Formula & Symmetry & System & Theory & Remark & Result \\
\hline
the reaction HCl* → Cl* + H* on Si-terminated Mo3Si(110) precovered with 11.8 O per nm² & - & 1.35 nm² cell & rev-vdW-DF2 & this method missed its lab check on clean surfaces' barriers; the layer has a lower arrangement that the search missed; the surface itself rearranges; the clean surface's value is doubtful & energy of the transition state less that on the clean surface, both relative to the gas 0.61 eV \\
gallium nitride (GaN) & - & Ca_Ga-Mn_Ga, net spin moment: 4 μB for charge -1, 5 μB for charge -2 & DD-r2SCAN & the pair isn't bound at some charges; from an extrapolated curve; such barriers missed their lab check, and real ones can be far lower & classical capture barrier from the configuration-coordinate curves (hole capture at charge -2) 2.03 eV \\
orthorhombic Ta3N5 & - & Ag_i center & DD-RSH-CAM & a lower state may be missing; less sure for a partly filled d or f shell; a charge may not be stable; this method missed its lab check & transition level above valence band (+3/+1) 0.03 eV; transition level below conduction band (+3/+1) 2.28 eV \\
calcium oxide (CaO) & No. 225 & brittle cleavage parallel to the (211) crystallographic plane & DFT (r2SCAN) & this method missed its lab check; leaves out plastic flow and lattice trapping & Griffith mode-I fracture toughness 0.85 MPa m^0.5 \\
reactant-complex minimum on the gas-phase potential energy surface for the oxidative addition RuCl4 + H2O → RuH(OH)Cl4 & - & spin-zero state & ωB97X-D3(BJ) & a ground state's spin is unsure & entropy at 298 K and 1 bar relative to the separated reactants -134.4 J/(mol K) \\
the aqueous cleavage of the Si-Si bond of SiH3-SiH3 (a cluster model of silicon) by F⁻ & - & no further explicit waters, etchant at 1 mol/L, associative path & ωB97M-V/SMD//B3LYP-D4 & this method missed its lab check; with so few waters the separated reactants lie too high, so the etchant seems too reactive & electronic energy of the reactant complex relative to the separated reactants -1.9 kJ/mol; electronic energy of the first transition state relative to the separated reactants (Si-F forms) -0.5 kJ/mol; electronic energy of the intermediate relative to the separated reactants (adduct) -51.1 kJ/mol; electronic energy of the product complex relative to the separated reactants -13.4 kJ/mol \\
one Re atom on a free-standing trigonal-prismatic (1H) MoSe2 monolayer missing one Se atom from its upper face & - & - & HSE06+rVV10 on r2SCAN+rVV10 geometries & not checked against measurements; the top is a crossing of two electronic states; from below, a trap on the path costs more to leave; assumes that the spin changes freely & barrier to pass through the sheet from where it lands (from above) 3.84 eV; barrier to pass through the sheet from where it lands (from below) 0.35 eV \\
AlInTe3 quintuple layer of α-In2Se3 type (Te-In-Te-Al-Te from the top) & - & polarization-flipped form, relaxed in-plane lattice, relative to polar (tetrahedral site at bottom) & DFT (r2SCAN) & not checked against measurements & energy relative to the polar form 59.58 meV per 5-atom cell \\
amorphous In-Ga-Zn oxide (In:Ga:Zn = 1:3:6) & - & Ga atom (bonded to 4 O at 1.83 to 1.89 Å) (the highest in coupling of 3 such), defect-free, quenched sample 5 & LAK on r2SCAN geometries & such values missed their lab check; a learned potential made the glass & quadrupole coupling C_Q of ⁷¹Ga 14.1 MHz \\
reaction H2* → 2 H* on Ni-terminated δ-Ni2Si(100) (axes b < a < c) precovered with 2.9 PF3 per nm² & - & cell cross-section 1.05 nm^2 & optB88-vdW//rev-vdW-DF2 & the same calculation in rev-vdW-DF2 missed its lab check on clean surfaces' barriers & activation barrier from the adsorbed reactant 0.45 eV; reverse activation barrier from the separately adsorbed products 0.45 eV; energy of the transition state relative to the gas-phase reactant -0.11 eV; energy of the transition state less that on the clean surface, both relative to the gas -0.07 eV \\
(0001) face of β-Si3N4 carrying 6.0 Si–H and 6.0 NH per nm² & - & etch step (*N)2(*NH)SiH + HF(g) + NH3(g) → (*N)2SiHF···*NH2 + NH3(g) (HF adding across the Si-N back bond (to *NH), with NH3 as the proton's relay), supercell cross-section 1.50 nm² & HSE06-D3(BJ)//r2SCAN+rVV10 with a CCSD(T) cluster correction & not checked against measurements & co-adsorption energy of both molecules before reaction (negative if bound) -0.99 eV; reaction energy (from the separated reactants to the separated products) 0.12 eV; reaction energy (from the separated reactants to the adsorbed products, before desorption) -0.05 eV; desorption energy of the gaseous product 0.17 eV \\
rutile TiO2, clean (110) surface & - & ordered monolayer of the sulfonic acid C4H10O3S (R-SO3H → RSO3* + H*, R = butyl, H* on a surface anion), molecular coverage 3.49 nm⁻², 2 per periodic cell & optB88-vdW on rev-vdW-DF2 geometries & not checked against measurements; sensitive to the slab's thickness & reaction energy per molecule (from the uncoated surface and the gas, negative if favourable) -2.42 eV \\